low quartz (O2Si), point defect B_Si, charge +1, spin 1, about C2 symmetry, nucleus: O with 1 B at 1.41 Å and 1 Si at 1.66 Å, 2.2 Å from the atom with the most spin, mean of 2 alike; PBEsol on HSE06 geometries (remark: a lower, rearranged state exists; HSE06, which gave the structure, may spread the hole too far); isotropic ¹⁷O hyperfine coupling a: -15.8 MHz; axial ¹⁷O hyperfine coupling b (A∥ = a + 2b): -21.8 MHz; quadrupole coupling eQVzz/h of ¹⁷O: 5.34 MHz; net spin on the atom (in its Voronoi cell): 0.316 electrons
monoclinic HfO2 [P21/c], point defect Fe_i, charge -1, spin 1/2, about C1 symmetry, nucleus: O with 4 Hf at 2.18 to 2.26 Å and 1 Fe at 2.20 Å, 2.2 Å from the atom with the most spin; PBEsol on HSE06 geometries; isotropic ¹⁷O hyperfine coupling a: -41.2 MHz; axial ¹⁷O hyperfine coupling b (A∥ = a + 2b): -6.89 MHz; quadrupole coupling eQVzz/h of ¹⁷O: -1.44 MHz; net spin on the atom (in its Voronoi cell): 0.039 electrons
α-Al2O3 [R-3c], Fe on Al's site, charge +2, spin 3/2, about C3 symmetry, nucleus: O with 1 Fe at 1.80 Å and 3 Al at 1.93 to 2.13 Å, 1.8 Å from the atom with the most spin, mean of 3 alike; r²SCAN on HSE06 geometries (remark: in a test radical the isotropic part was over 25% off the all-electron value); isotropic ¹⁷O hyperfine coupling a: -8.23 MHz; axial ¹⁷O hyperfine coupling b (A∥ = a + 2b): 5.94 MHz